First-principles data

Compound	Symmetry	Functional	Result	experiment
BaSn$_2$VCl$_8$	P$\bar{1}$, no. 2	r2SCAN+U+rVV10	mean atomic volume 26.3 Å3/atom	-
Fe$_3$Pd$_{12}$Ag	P4/mmm, no. 123	r2SCAN + SOC	magnetic anisotropy constant K -0.22 MJ/m³; magnetocrystalline anisotropy energy -0.11 meV per magnetic atom; magnetic polarization J (spin only) 0.70 T	-
pyrite-type PdSb$_2$	-	r2SCAN	elastic shear modulus 37.2 GPa; Young's modulus 98.8 GPa; Poisson's ratio 0.33; density ρ 8.37 g cm⁻³; modulus of hydrostatic compression 96.0 GPa; universal anisotropy index (5G_V/G$_R$ + K$_V$/K$_R$ − 6) 0.84	density 8.625 g/cm³ (pyrite, 298 K)
La$_2$IrSn$_4$	Amm2, no. 38	r2SCAN	lightness in the CIE L*a*b* color space 74; CIE 1976 a* coordinate 2; b* value 2; C*$_{ab}$ 2	-
Rb₂NaPu₃O₁₂ (rubidium sodium plutonium oxide)	R3̄m	HSE06	theoretical smallest direct band-gap energy E$_g$,dir 2.56 eV	-
C$_{13}$H$_{15}$Cl$_2$NO$_2$	P$\bar{1}$, no. 2	r2SCAN+rVV10	elastic tensor component C$_{45}$ 1.2 GPa; elastic tensor component C$_{46}$ 0.2 GPa; elastic tensor component C$_{56}$ 2.7 GPa	-
In$_4$Sn$_4$Bi	I4/mmm, no. 139	r2SCAN	density of states at the Fermi energy including spin-orbit interaction 0.46 per eV per atom	-
SrPd(SeO$_3$)$_2$	C2/c, no. 15	r2SCAN	ΔE$_{hull}$ 0.0 meV per atom; cohesive energy (E$_{coh}$) 4.19 eV/atom; density ρ 4.68 g cm⁻³	-
Dy$_2$Ni$_2$Al	Immm, no. 71	r2SCAN	Dy 5d partial density of states at the Fermi level per eV per Dy atom 0.51; Ni 3d partial density of states at the Fermi level per eV per Ni atom 0.45; Al 3p partial density of states at the Fermi level per eV per Al atom 0.60	-
Th$_3$Si$_2$	P4/mbm, no. 127	r2SCAN	average net Bader charge per Th atom 1.00 e; average net Bader charge per Si atom -1.50 e	-
Ca$_3$CoRhO$_6$	C2/c, no. 15	r2SCAN+U	mean atomic volume 11.9 Å3/atom	-
Zr$_6$RhIn$_2$	P$\bar{6}$2m, no. 189	r2SCAN	ε$_2$^inter(3 eV) 14; ε$_2$^inter(5 eV) 8.6	-